Simulation summary

a-Al2O3/a-InGa3Zn2O8 interface with a nearby oxygen vacancy, 3.9 Å into the amorphous InGa3Zn2O8 from interface 2, at a site bonded to 2 Ga + 1 Zn by DFT-r2SCAN (remark: one site in one model; the glass itself may hold the carrier; a lower structure may be missing; the same calculation in HSE06 missed its lab check) => thermodynamic transition level ε(+2/0) relative to the valence band maximum of amorphous InGa3Zn2O8 1.63 eV
a Ga vacancy near the interface of amorphous HfO2 on amorphous InGa3Zn2O8, 3.0 Å into the amorphous InGa3Zn2O8 from interface 1 by DFT-HSE06 (remark: one site in one model; a metastable level; the glass itself may hold the carrier; the defect moves or rebonds away from this site; includes a wider rearrangement of the stack; this method missed its lab check) => thermodynamic transition level ε(+1/0) relative to the valence band maximum of amorphous InGa3Zn2O8 0.79 eV